We ran DFT-HSE06 on ScHf3Zr2 (P-62m, no. 189) and found that its average DOS within approximately ±0.2 eV of the Fermi level is 0.483 states/eV per atom.
We ran AM05 on RhCo5 (P4/mmm, no. 123) and found that its average DOS within approximately ±0.2 eV of the Fermi level is 1.322 states/eV per atom, its spin polarization near EF is -53.89 % and its highest spin moment of any atom is 1.715 Bohr magnetons.
When RhIr2 (I4/mmm, no. 139) is calculated with DFT (LDA), the average DOS within approximately ±0.2 eV of the Fermi level is 0.985 states/eV per atom, the mean carrier speed at the Fermi energy is 6.257 10⁵ m/s, the orientationally averaged unscreened plasma frequency is 9.626 eV, the intraband plasma frequency ωp (E ∥ ab) is 9.876 eV, the free-carrier plasma energy in the c direction is 9.106 eV and the (ρλ)_avg over directions is 4.019 10⁻¹⁶ Ω m².
We ran HSE03 on MoCu2Al (P4mm, no. 99) and found that its average DOS within approximately ±0.2 eV of the Fermi level is 0.353 states/eV per atom and its mean carrier speed at the Fermi energy is 5.576 10⁵ m/s.
We ran DFT-HSE06 on MgTaRh2 (I4/mmm, no. 139) and found that its average DOS within approximately ±0.2 eV of the Fermi level is 0.263 states/eV per atom and its mean carrier speed at the Fermi energy is 7.151 10⁵ m/s.
We ran DFT-r2SCAN on HfMoS3Te (P3m1, no. 156) (at 4 GPa) and found that its average DOS within approximately ±0.2 eV of the Fermi level is 0.583 states/eV per atom.
We ran WC on Sc3RuPt2 (P4/mmm, no. 123) and found that its average DOS within approximately ±0.2 eV of the Fermi level is 0.378 states/eV per atom.
We ran LAK on SrTaPt (P4/nmm, no. 129) and found that its average DOS within approximately ±0.2 eV of the Fermi level is 0.816 states/eV per atom.
We ran HSEsol on B2 titanium monoaluminide and found that its average DOS within approximately ±0.2 eV of the Fermi level is 0.562 states/eV per atom and its mean carrier speed at the Fermi energy is 5.111 10⁵ m/s.
When Pd3Zn (Pmmm, no. 47) is calculated with DFT-PBEsol (remark: doubtful: the average over energy may be far from the value at the Fermi level itself, and can even change the other way), the average DOS within approximately ±0.2 eV of the Fermi level is 0.994 states/eV per atom.
When LaPdMnGe2 (I-4m2, no. 119) (+1% biaxial strain in the (110) plane) is calculated with AM05+SOC, the average DOS within approximately ±0.2 eV of the Fermi level is 0.486 states/eV per atom, the highest spin moment of any atom is 3.503 Bohr magnetons and the maximum absolute site-resolved orbital moment m_orb is 0.014 Bohr magnetons.
When CaAuSi (P4/nmm, no. 129) (on the lattice of CaRhSi) is calculated with DFT-PBEsol, the average DOS within approximately ±0.2 eV of the Fermi level is 0.504 states/eV per atom, the orientationally averaged unscreened plasma frequency is 3.442 eV, the intraband plasma frequency ωp (E ∥ ab) is 3.833 eV, the free-carrier plasma energy in the c direction is 2.482 eV, the (ρλ)_avg over directions is 17.55 10⁻¹⁶ Ω m² and the ab-plane ρ × λ is 14.40 10⁻¹⁶ Ω m².
When MoRu2Ni (P-6m2) (at 6 GPa) is calculated with DFT-HSE06, the average DOS within approximately ±0.2 eV of the Fermi level is 0.907 states/eV per atom and the mean carrier speed at the Fermi energy is 3.899 10⁵ m/s.
We ran DFT (LDA) on Ti3CuZn2 (P4mm, no. 99) and found that its average DOS within approximately ±0.2 eV of the Fermi level is 0.848 states/eV per atom and its highest spin moment of any atom is 0.000 Bohr magnetons.
When SrAuSb (P-6m2, no. 187) is calculated with DFT-PBEsol, the average DOS within approximately ±0.2 eV of the Fermi level is 0.287 states/eV per atom, the mean carrier speed at the Fermi energy is 4.292 10⁵ m/s, the VRH shear modulus G is 26.34 GPa, the Young's modulus (Voigt–Reuss–Hill average) is 68.15 GPa, the elastic stiffness constant C11 is 126.9 GPa and the elastic stiffness constant C12 is 68.66 GPa.
We ran vdW-DF2 on Sr2TiNbO6 (I4/m, no. 87) (+3% uniaxial strain along [110]) and found that its average DOS within approximately ±0.2 eV of the Fermi level is 0.233 states/eV per atom.
When TaRu7 (P-6m2, no. 187) is calculated with DFT-PBEsol, the average DOS within approximately ±0.2 eV of the Fermi level is 0.857 states/eV per atom, the VRH shear modulus G is 138.1 GPa, the Young's modulus (Voigt–Reuss–Hill average) is 361.8 GPa, the elastic stiffness constant C11 is 547.2 GPa, the elastic stiffness constant C12 is 215.3 GPa and the elastic stiffness constant C13 is 176.3 GPa.
We ran SCAN on Cu2In (Fd-3m, no. 227) (remark: doubtful: the average over energy may be far from the value at the Fermi level itself, and can even change the other way) and found that its average DOS within approximately ±0.2 eV of the Fermi level is 0.222 states/eV per atom.
When tungsten hemiboride (I4/mcm, no. 140) (+3% uniaxial strain along [100]) is calculated with DFT-HSE06, the average DOS within approximately ±0.2 eV of the Fermi level is 0.426 states/eV per atom, the strain energy Es is 14.88 meV/atom and the uniaxial stress σ (positive in tension) is 12.81 GPa.
We ran DFT-r2SCAN on titanium disulphide (P4_2/mnm, no. 136) (at 2 GPa) and found that its average DOS within approximately ±0.2 eV of the Fermi level is 0.085 states/eV per atom.
When Ca2Sn2SbP (P4mm, no. 99) is calculated with DFT (LDA), the average DOS within approximately ±0.2 eV of the Fermi level is 0.246 states/eV per atom.
When Tl3H2F (Immm, no. 71) (at 1.5 GPa) is calculated with HSEsol+SOC (remark: doubtful: it relaxed to a cell whose proportions differ from the given one's by over 8%), the average DOS within approximately ±0.2 eV of the Fermi level is 0.248 states/eV per atom.
We ran HSE12 on Sr2CuS3 (Immm) and found that its average DOS within approximately ±0.2 eV of the Fermi level is 0.085 states/eV per atom.
When Pt4SiP (R-3m) is calculated with r²SCAN+SOC, the average DOS within approximately ±0.2 eV of the Fermi level is 0.667 states/eV per atom.